1. Heusler NbRu2Al, antimony-on-ruthenium substitution (Sb_Ru), 25% Sb: HSE06 hybrid DFT density of states within about 0.4 eV of the Fermi level 0.284 states/eV per atom
2. HfTi3Al2 (P-3m1), V substituting for Hf, 1 in 6: N12 density of states within about 0.4 eV of the Fermi level 1.042 states/eV per atom
3. BaRu2BP (I4mm), neutral interstitial oxygen (O_i), 25-atom cell: DFT-LDA density of states within about 0.4 eV of the Fermi level 0.311 states/eV per atom
4. InBP2 (P3m1): HSE03 density of states within about 0.4 eV of the Fermi level 0.067 states/eV per atom
5. Mg-Y-Ag compound MgY2Ag5 (I4/mmm), neutral silver vacancy (V_Ag) (next to 8 Ag, 4 Mg and 2 Y), 32-atom cell: HSE06 hybrid DFT density of states within about 0.4 eV of the Fermi level 0.448 states/eV per atom
6. pyrite-type ruthenium dioxide, bismuth-on-ruthenium substitution (Bi_Ru), 25% Bi: DFT-LDA density of states within about 0.4 eV of the Fermi level 0.597 states/eV per atom
7. NbS (niobium monosulfide) (P-3m1), iodine-on-sulfur substitution (I_S), 1 in 18: DFT (PBEsol) density of states within about 0.4 eV of the Fermi level 0.623 states/eV per atom
8. barium niobium oxide Ba2Nb5O9 (P4/mmm), hafnium-on-niobium substitution (Hf_Nb) (4-fold site), 20% Hf: r²SCAN+SOC density of states within about 0.4 eV of the Fermi level 0.236 states/eV per atom
9. Mg-Y-Au-Zn compound MgY4AuZn2 (R-3m), manganese-on-magnesium substitution (Mn_Mg), 1 in 4: DFT (PBEsol) density of states within about 0.4 eV of the Fermi level 0.886 states/eV per atom, spin polarisation near the Fermi level -11.11 %, net spin moment of the cell 2.725 μB, largest spin moment on one atom 3.415 μB
10. Sc-Mn-Fe compound ScMnFe4 (F-43m): HSE12s density of states within about 0.4 eV of the Fermi level 0.543 states/eV per atom, spin polarisation near the Fermi level -31.16 %, largest spin moment on one atom 4.428 μB
11. La-Y-Pd compound LaY3Pd12 (P4/mmm), neutral palladium vacancy (V_Pd) (site 3 of 5), 32-atom cell: r²SCAN+SOC density of states within about 0.4 eV of the Fermi level 0.378 states/eV per atom
12. tin platinum selenide SnPt3Se8 (P-3m1), arsenic-on-selenium substitution (As_Se) (site 1 of 4), 1 in 32: r²SCAN+D3(BJ) density of states within about 0.4 eV of the Fermi level 0.143 states/eV per atom
13. CuZrP2 (P4/nmm), Co substituting for Cu, 1 in 8: HISS density of states within about 0.4 eV of the Fermi level 0.197 states/eV per atom
14. TaW3Se5Te3 (Pm), neutral tantalum-on-tungsten antisite defect (Ta_W) (next to 3 Se and 3 Te), 24-atom cell: BEEF-vdW density of states within about 0.4 eV of the Fermi level 0.387 states/eV per atom
15. CaLa2CoBi (P4/mmm): rMS-RPBEl density of states within about 0.4 eV of the Fermi level 0.583 states/eV per atom
16. Cu (copper): HSE06 hybrid DFT density of states within about 0.4 eV of the Fermi level 0.216 states/eV per atom
17. cubic BaFeO3 (Pm-3m), cadmium-on-iron substitution (Cd_Fe), 1 in 7: DFT (PBEsol) density of states within about 0.4 eV of the Fermi level 0.260 states/eV per atom, spin polarisation near the Fermi level -31.63 %, net spin moment of the cell 21.56 μB
18. titanium iridium germanide Ti6IrGe2 (P-62m): HSE06 hybrid DFT density of states within about 0.4 eV of the Fermi level 0.716 states/eV per atom
19. VWGeSi3 (P4mm), Ga substituting for Ge, 1 in 4: r2SCAN meta-GGA density of states within about 0.4 eV of the Fermi level 0.324 states/eV per atom
20. TiNb2Ga4 (I4/mmm): DFT (PBEsol) density of states within about 0.4 eV of the Fermi level 0.413 states/eV per atom
21. Cr-Ni compound Cr3Ni (Pm-3n), platinum-on-nickel substitution (Pt_Ni), 1 in 8: DFT (PBEsol) density of states within about 0.4 eV of the Fermi level 1.359 states/eV per atom
22. FeSi-type PtAl, silicon-on-platinum substitution (Si_Pt), 12.5% Si: HSE06 hybrid DFT density of states within about 0.4 eV of the Fermi level 0.210 states/eV per atom
23. tantalum molybdenum nitride TaMo4N5 (Amm2), neutral nitrogen self-interstitial (N_i), 50-atom cell: HSE06 hybrid DFT density of states within about 0.4 eV of the Fermi level 0.386 states/eV per atom
24. Y2Ni4GeSb3 (P-4m2), Sn substituting for Sb (4-fold site), 1 in 12: HSE06 hybrid DFT density of states within about 0.4 eV of the Fermi level 0.352 states/eV per atom
25. Zr2TaGe2 (P4/mbm): r2SCAN meta-GGA density of states within about 0.4 eV of the Fermi level 0.443 states/eV per atom
26. Ga3AlN3As (Pm), mercury-on-gallium substitution (Hg_Ga) (site 4 of 6), 1 in 12: HSE06 hybrid DFT density of states within about 0.4 eV of the Fermi level 0.036 states/eV per atom
27. Sc-Rh compound Sc3Rh (Pnma): DFT (PBEsol) density of states within about 0.4 eV of the Fermi level 1.047 states/eV per atom, shear modulus (Hill average) 24.83 GPa, Young's modulus (Hill average) 67.36 GPa, Poisson's ratio (Hill average) 0.356, longitudinal speed of sound in a polycrystal 4.824 km/s, transverse speed of sound in a polycrystal 2.278 km/s
28. Ti-Au compound TiAu2 (I4/mmm), cadmium-on-gold substitution (Cd_Au), 1 in 18: DFT-LDA density of states within about 0.4 eV of the Fermi level 0.874 states/eV per atom, spin polarisation near the Fermi level 12.14 %, net spin moment of the cell 2.356 μB, largest spin moment on one atom 0.248 μB
29. Ca-Mg-Ga compound Ca5MgGa2 (Fmmm), cadmium-on-calcium substitution (Cd_Ca) (14-fold site), 1 in 20: r2SCAN meta-GGA density of states within about 0.4 eV of the Fermi level 0.770 states/eV per atom
30. Sc4Ga3Si (Pmm2): HSE12s density of states within about 0.4 eV of the Fermi level 0.558 states/eV per atom
31. Co6Cu (C2/m), Ga substituting for Co (next to 10 Co and 2 Cu), 1 in 30: DFT (PBEsol) density of states within about 0.4 eV of the Fermi level 1.060 states/eV per atom, spin polarisation near the Fermi level -60.97 %, net spin moment of the cell 45.15 μB, largest spin moment on one atom 1.635 μB
32. Sc3C2Sb (P6_3/mmc), neutral scandium vacancy (V_Sc) (6-fold site), 36-atom cell: MS-B86bl (remark: doubtful: the average over energy may be far from the value at the Fermi level itself, and can even change the other way) density of states within about 0.4 eV of the Fermi level 0.584 states/eV per atom